{"compound": "low-density a-InGaZnO4 model with ρ = 5.53 g·cm⁻³", "system": "O atom (bonded to 2 In and 2 Ga; 3.89 Å from the defect) at an O vacancy holding one H (charge +1; as H on metal; the missing O was bonded to 2 In, 1 Ga and 1 Zn; nearest metals Ga at 1.7 Å, Zn at 2.0 Å, In at 2.6 Å, In at 2.9 Å and Ga at 3.2 Å)", "method": "LAK on r2SCAN geometries", "remark": "such values missed their lab check; a learned potential made the glass", "electric quadrupole coupling constant C_Q of the O-17 nucleus [MHz]": -2.43}